Simulation summary

formula  case  method  remark  switching barrier [meV per formula unit]
Pca2₁ Hf0.5Zr0.5O2 with 6.25% Al on cation sites and 3.12% Cl on anion sites  stress-free, one Hf15Zr15Al2O62Cl2 SQS, most favourable unconstrained ferroelectric reversal path identified in a cell of 32 f.u.  DFT-LDA  not checked against measurements  33.8
Hf0.5Zr0.5O2:(Al,P) in the polar Pca2₁ phase, on 3.12% and 3.12% of cation sites respectively  zero external stress, one special quasi-random Hf15Zr15AlPO64 cell, domain-wall-free switching with interchange of the spacer and polar layers  r2SCAN meta-GGA  not checked against measurements; the band's highest image may be no saddle; another path to the same state is lower  57.2
ZrO2:(La,Mo) in the polar Pca2₁ phase, on 12.5% and 6.25% of cation sites respectively  unstressed, one Zr26La4Mo2O64 SQS, uniform polarization inversion, polar → tetragonal → reversed polar  HSE06 on r2SCAN+rVV10 geometries  not checked against measurements; the path passes a structure below both polar states; probably an upper bound; the tetragonal structure is distorted  0.9
polar orthorhombic (Pca21) Hf0.5Zr0.5O2 with N on 3.12% of the anion sites and F on 3.12% of the anion sites  stress-free, one quasi-random Hf16Zr16O60N2F2 cell, lowest unconstrained path found for polarization reversal in 32 formula units  DFT (PBEsol)  not checked against measurements  57.6